First-principles data

formula  functional  remark  result
single Hf adatom on one-layer MoTe2  transition-state theory on rev-vdW-DF2 with r2SCAN+rVV10's prefactor  the same calculation in r2SCAN+rVV10 missed its lab check on barriers; the adatom is metastable, as it's lower once it enters or rearranges the surface; assumes that the spin changes freely along the path  rate per path of hopping in the easiest direction (25 °C) 36 s⁻¹; rate per path of hopping in the easiest direction (100 °C) 5700 s⁻¹; rate per path of hopping in the easiest direction (250 °C) 1.8e+06 s⁻¹; rate per path of hopping in the easiest direction (400 °C) 4.5e+07 s⁻¹
single S adatom on the Cu(100) surface  transition-state theory on PBEsol with r2SCAN+rVV10's prefactor  the same calculation in r2SCAN+rVV10 missed its lab check on barriers  rate per path of hopping in the easiest direction (25 °C) 0.00010 s⁻¹; rate per path of hopping in the easiest direction (100 °C) 0.23 s⁻¹; rate per path of hopping in the easiest direction (250 °C) 1500 s⁻¹; rate per path of hopping in the easiest direction (400 °C) 200000 s⁻¹
single Ge adatom on Ge(100)-(2×1), with one H on each dimer atom  transition-state theory on PBEsol  the same calculation in r2SCAN+rVV10 missed its lab check on barriers; the prefactor is assumed, and may be tenfold off  rate per path of hopping in the easiest direction (25 °C) 0.013 s⁻¹; rate per path of hopping in the easiest direction (100 °C) 15 s⁻¹; rate per path of hopping in the easiest direction (250 °C) 47000 s⁻¹; rate per path of hopping in the easiest direction (400 °C) 4.4e+06 s⁻¹
single B adatom on the Au(111) surface  transition-state theory on r2SCAN+rVV10  this method missed its lab check on barriers; only a scale, as the barrier is under 3 kT  rate per path of hopping in the easiest direction (400 °C) 1e+12 s⁻¹
individual Au adatom on Ru(0001) at +1.5% (tensile) in-plane biaxial strain  transition-state theory on PBEsol with r2SCAN+rVV10's prefactor  not checked against measurements  rate per path of hopping in the easiest direction (25 °C) 8.8e+09 s⁻¹; rate per path of hopping in the easiest direction (100 °C) 2.3e+10 s⁻¹
a single Os adatom on Ir(111)  transition-state theory on RPBE with r2SCAN+rVV10's prefactor  the same calculation in r2SCAN+rVV10 missed its lab check on barriers; functionals disagree on its spin  rate per path of hopping in the easiest direction (25 °C) 18000 s⁻¹; rate per path of hopping in the easiest direction (100 °C) 760000 s⁻¹; rate per path of hopping in the easiest direction (250 °C) 5.5e+07 s⁻¹; rate per path of hopping in the easiest direction (400 °C) 5.8e+08 s⁻¹
single Ti adatom on the Zn(0001) surface  transition-state theory on RPBE with r2SCAN+rVV10's prefactor  the same calculation in r2SCAN+rVV10 missed its lab check on barriers; functionals disagree on its spin  rate per path of hopping in the easiest direction (25 °C) 350 s⁻¹; rate per path of hopping in the easiest direction (100 °C) 41000 s⁻¹; rate per path of hopping in the easiest direction (250 °C) 9.6e+06 s⁻¹; rate per path of hopping in the easiest direction (400 °C) 2e+08 s⁻¹
a single Pd adatom on bare ZrN(100)  transition-state theory on rev-vdW-DF2 with r2SCAN+rVV10's prefactor  the same calculation in r2SCAN+rVV10 missed its lab check on barriers; the program warned about an electronic state  rate per path of hopping in the easiest direction (25 °C) 2.7e+09 s⁻¹; rate per path of hopping in the easiest direction (100 °C) 8.8e+09 s⁻¹; rate per path of hopping in the easiest direction (250 °C) 3.4e+10 s⁻¹
single Y adatom on the Al(111) surface  transition-state theory on RPBE with r2SCAN+rVV10's prefactor  the same calculation in r2SCAN+rVV10 missed its lab check on barriers; only a scale, as the barrier is under 3 kT  rate per path of hopping in the easiest direction (250 °C) 1e+11 s⁻¹; rate per path of hopping in the easiest direction (400 °C) 1.9e+11 s⁻¹
single S atom adsorbed on clean GaN(10-10)  transition-state theory on rev-vdW-DF2 with r2SCAN+rVV10's prefactor  the same calculation in r2SCAN+rVV10 missed its lab check on barriers; assumes that the spin changes freely along the path  rate per path of hopping in the easiest direction (25 °C) 4.8e-14 s⁻¹; rate per path of hopping in the easiest direction (100 °C) 1e-08 s⁻¹; rate per path of hopping in the easiest direction (250 °C) 0.013 s⁻¹; rate per path of hopping in the easiest direction (400 °C) 30 s⁻¹
single Re adatom on the Ni(111) surface  transition-state theory on r2SCAN+rVV10 with RPBE's prefactor  this method missed its lab check on barriers; functionals disagree on its spin; only a scale, as the barrier is under 3 kT  rate per path of hopping in the easiest direction (100 °C) 1.1e+11 s⁻¹; rate per path of hopping in the easiest direction (250 °C) 2.5e+11 s⁻¹; rate per path of hopping in the easiest direction (400 °C) 3.9e+11 s⁻¹
H₁/h-BN monolayer (single adatom)  transition-state theory on PBEsol  the same calculation in r2SCAN+rVV10 missed its lab check on barriers; the prefactor is assumed, and may be tenfold off  rate per path of hopping in the easiest direction (25 °C) 3.5e+10 s⁻¹; rate per path of hopping in the easiest direction (100 °C) 1.2e+11 s⁻¹
single S adatom on the Rh(110) surface  transition-state theory on r2SCAN+rVV10 with PBEsol's prefactor  this method missed its lab check on barriers; the slab's magnetism may be an artefact  rate per path of hopping in the easiest direction (25 °C) 160000 s⁻¹; rate per path of hopping in the easiest direction (100 °C) 4.1e+06 s⁻¹; rate per path of hopping in the easiest direction (250 °C) 1.7e+08 s⁻¹; rate per path of hopping in the easiest direction (400 °C) 1.3e+09 s⁻¹
a single W adatom on Ta(110) with Mn in a quarter of its top layer  transition-state theory on PBEsol  not checked against measurements; a lower site may have been missed; the clean slab's structure differs between functionals; the added element's arrangement is assumed  rate per path of hopping in the easiest direction (25 °C) 3.8e-23 s⁻¹; rate per path of hopping in the easiest direction (100 °C) 3.9e-16 s⁻¹; rate per path of hopping in the easiest direction (250 °C) 3.9e-08 s⁻¹; rate per path of hopping in the easiest direction (400 °C) 0.0010 s⁻¹
single Ta atom adsorbed on clean RuAl(110)  transition-state theory on rev-vdW-DF2  the same calculation in r2SCAN+rVV10 missed its lab check on barriers  rate per path of hopping in the easiest direction (25 °C) 3.3e-17 s⁻¹; rate per path of hopping in the easiest direction (100 °C) 2.1e-11 s⁻¹; rate per path of hopping in the easiest direction (250 °C) 8.8e-05 s⁻¹; rate per path of hopping in the easiest direction (400 °C) 0.41 s⁻¹
single Zr adatom on bare CoSi2(111), ending in a Si-Co-Si trilayer  transition-state theory on r2SCAN+rVV10  this method missed its lab check on barriers  rate per path of hopping in the easiest direction (25 °C) 5.7e-16 s⁻¹; rate per path of hopping in the easiest direction (100 °C) 2.4e-10 s⁻¹; rate per path of hopping in the easiest direction (250 °C) 0.00060 s⁻¹; rate per path of hopping in the easiest direction (400 °C) 2.1 s⁻¹